{"compound": "hexagonal VYN2", "space_group": "P63/mmc, hexagonal", "system": "neutral yttrium vacancy, 32-atom supercell", "method": "DFT (r2SCAN)", "average outward displacement of the defect's nearest neighbors [Å]": 0.059, "maximum host-atom displacement Δr_max [Å]": 0.068}
{"compound": "pyrite-type Ir3Te8", "space_group": "R-3, rhombohedral", "system": "iodine atom occupying a tellurium lattice site (4-fold site), 1 out of 32", "method": "vdW-DF2", "remark": "doubtful: it includes the strain energy of another functional's geometry", "energy of substitution [eV]": 0.38}
{"compound": "tetragonal RuMnCaSi2", "space_group": "I-4m2, tetragonal", "method": "DFT-PBEsol", "enthalpy of formation [eV/atom]": -0.58}
{"compound": "triclinic AlGaMgSe2Te2", "space_group": "P1, triclinic", "system": "antimony atom occupying a selenium lattice site (site 1 of 2), 1 out of 10", "method": "r2SCAN+D3(BJ)", "remark": "doubtful: it includes the strain energy of another functional's geometry", "energy of substitution [eV]": 2.34}
{"compound": "tetragonal InPd2Tm2", "space_group": "P4/mbm, tetragonal", "method": "PET-OMat-S (machine-learned potential)", "enthalpy of formation [eV/atom]": -0.89}
{"compound": "trigonal Sn2AlBa3O9", "space_group": "P-3m1, trigonal", "system": "neutral hydrogen interstitial defect, pure-element reservoirs, 30-atom supercell", "method": "r2SCAN-L", "remark": "doubtful: it includes the strain energy of another functional's geometry", "defect formation energy [eV]": -1.39}
{"compound": "cubic SnPdAuAg", "space_group": "F-43m, cubic", "method": "hybrid DFT (HSE06)", "DOS within ~0.2 eV of EF [states/eV per atom]": 0.278, "mean Fermi velocity ⟨vF⟩ [10⁵ m/s]": 12.14}
{"compound": "Sb3Te2", "space_group": "R-3m", "method": "PET-OMat-S (machine-learned potential)", "remark": "doubtful: it relaxed to a cell whose proportions differ from the given one's by over 8%", "elastic stiffness c44 [GPa]": 7.69, "polycrystalline Poisson's ratio ν (Hill average)": 0.360, "isotropic aggregate VP [km s⁻¹]": 2.888, "transverse sound velocity vt of the polycrystalline aggregate [km s⁻¹]": 1.349, "Debye temperature from elastic wave velocities [K]": 141.9}